DFT results

* C (Fd-3m), Ni_C, charge +1, spin 1/2, about C2v symmetry, nucleus: C with 4 C at 1.53 to 1.55 Å, 3.84 Å from the atom with the most spin, mean of 4 alike: r²SCAN on HSE06 geometries net spin on the atom (in its Voronoi cell) 0.016 electrons
* 4H-SiC (P63mc), Ti on Si's site next to interstitial N, 4H polytype, charge +2, spin 1/2, on the quasi-cubic site of Si, about Cs symmetry, nucleus: Si with 1 N at 1.83 Å and 3 C at 1.83 to 1.88 Å, 1.83 Å from the atom with the most spin: r²SCAN on HSE06 geometries net spin on the atom (in its Voronoi cell) -0.001 electrons
* HfO2 (Pca21), Y on Hf's site next to a vacancy of O, charge +2, spin 1/2, on the O site with 3 Hf at a mean 2.10 Å, about C1 symmetry, nucleus: Y with 7 O at 2.17 to 2.82 Å, part of the defect, 2.34 Å from the atom with the most spin: hybrid DFT (HSE06) (remark: the electron may be partly the host's own) net spin on the atom (in its Voronoi cell) -0.001 electrons, net d spin on the atom (in its PAW sphere) -0.002 electrons, net f spin on the atom (in its PAW sphere) 0.001 electrons
* wurtzite AlN (P6_3mc), Zr_Al-Ti_Al, charge -1, spin 1/2, about Cs symmetry, nucleus: Ti with 4 N at 2.01 to 2.09 Å, part of the defect, 2.66 Å from the atom with the most spin: hybrid DFT (HSE06) (remark: the ground state is unsure) net spin on the atom (in its Voronoi cell) 0.096 electrons, net s spin on the atom (in its PAW sphere) 0.001 electrons, net p spin on the atom (in its PAW sphere) 0.025 electrons, net d spin on the atom (in its PAW sphere) -0.023 electrons
* diamond cubic Si (Fd-3m), Cl on Si's site, charge 0, spin 1/2, about C1 symmetry, nucleus: Si with 3 Si at 2.30 to 2.31 Å, 4.35 Å from the atom with the most spin: hybrid DFT (HSE06) (remark: may be spin-contaminated) net spin on the atom (in its Voronoi cell) 0.461 electrons, net s spin on the atom (in its PAW sphere) 0.023 electrons, net p spin on the atom (in its PAW sphere) 0.167 electrons, net d spin on the atom (in its PAW sphere) -0.001 electrons
* zinc-blende GaP (F-43m), H_i-V_Ga, charge -1, spin 1/2, about Cs symmetry, nucleus: Ga with 4 P at 2.34 to 2.39 Å, 5.83 Å from the atom with the most spin, mean of 2 alike: hybrid DFT (HSE06) net spin on the atom (in its Voronoi cell) 0.013 electrons, net s spin on the atom (in its PAW sphere) 0.002 electrons, net p spin on the atom (in its PAW sphere) 0.009 electrons, net d spin on the atom (in its PAW sphere) 0.002 electrons
* α-Al2O3 (R-3c), Pt on Al's site, charge -2, spin 1/2, about C1 symmetry, nucleus: Pt with 3 O at 2.01 to 2.12 Å, part of the defect and with the most spin: hybrid DFT (HSE06) (remark: this charge is never the stable one) net spin on the atom (in its Voronoi cell) 0.725 electrons, net s spin on the atom (in its PAW sphere) 0.015 electrons, net p spin on the atom (in its PAW sphere) 0.010 electrons, net d spin on the atom (in its PAW sphere) 0.658 electrons
* hexagonal La2O3 (P-3m1), Hf on La's site next to interstitial O, charge 0, spin 1/2, about Cs symmetry, nucleus: La with 7 O at 2.33 to 2.92 Å, 5.27 Å from the atom with the most spin: DD-PBE0 on HSE06 geometries (remark: this charge is never the stable one) net spin on the atom (in its Voronoi cell) 0.000 electrons
* wurtzite GaN (P63mc), Fe on Ga's site next to Si on Ga's site, charge +1, spin 5/2, about C1 symmetry, nucleus: Fe with 4 N at 1.95 to 2.03 Å, part of the defect and with the most spin: r²SCAN on HSE06 geometries net spin on the atom (in its Voronoi cell) 4.000 electrons
* zinc-blende GaAs, V_As-Si_Ga, charge +1, spin 1/2, about Cs symmetry, nucleus: Si with 3 As at 2.39 Å, part of the defect and with the most spin: r²SCAN on HSE06 geometries (remark: this charge is never the stable one) net spin on the atom (in its Voronoi cell) 0.425 electrons
* zinc-blende SiGe (F-43m), Zn on Si's site, an ordered alloy, charge 0, spin 1, about C3v symmetry, nucleus: Zn with 4 Ge at 2.37 to 2.46 Å, part of the defect, 2.46 Å from the atom with the most spin: r²SCAN on HSE06 geometries (remark: probably depends on the cell's size) net spin on the atom (in its Voronoi cell) 0.133 electrons
* HfZrO4 (Pc), W on Hf's site next to a vacancy of Zr, polar orthorhombic phase, Hf and Zr in alternate (001) planes, charge -3, spin 1/2, about C1 symmetry, nucleus: Zr with 7 O at 2.04 to 2.25 Å, 3.47 Å from the atom with the most spin: hybrid DFT (HSE06) net spin on the atom (in its Voronoi cell) 0.003 electrons, net s spin on the atom (in its PAW sphere) 0.002 electrons, net d spin on the atom (in its PAW sphere) 0.002 electrons
* baddeleyite (ZrO2), Ti_Zr-Si_Zr, charge -1, spin 1/2, about C1 symmetry, nucleus: Zr with 7 O at 2.06 to 2.29 Å, 3.34 Å from the atom with the most spin: PBEsol on HSE06 geometries net spin on the atom (in its Voronoi cell) 0.012 electrons
* zircon-type HfSiO4, Sb_Hf, charge -2, spin 1/2, about D2d symmetry, nucleus: Hf with 8 O at 2.03 to 2.39 Å, 3.64 Å from the atom with the most spin, mean of 4 alike: r²SCAN on HSE06 geometries (remark: this charge is never the stable one) net spin on the atom (in its Voronoi cell) 0.017 electrons
* cubic Y2O3 (Ia-3), H_i-Si_Y, charge +1, spin 1/2, on the Y site with 6 O at a mean 2.28 Å, about C1 symmetry, nucleus: Y with 6 O at 2.22 to 2.34 Å, 3.57 Å from the atom with the most spin: PBEsol on HSE06 geometries (remark: this charge is never the stable one) net spin on the atom (in its Voronoi cell) 0.009 electrons
* α-quartz SiO2 (P3221), F on O's site next to Hf on Si's site, charge 0, spin 1/2, about C1 symmetry, nucleus: Si with 3 O at 1.61 to 1.62 Å, with the most spin: hybrid DFT (HSE06) (remark: this charge is never the stable one) net spin on the atom (in its Voronoi cell) 0.473 electrons, net s spin on the atom (in its PAW sphere) 0.080 electrons, net p spin on the atom (in its PAW sphere) 0.115 electrons, net d spin on the atom (in its PAW sphere) 0.027 electrons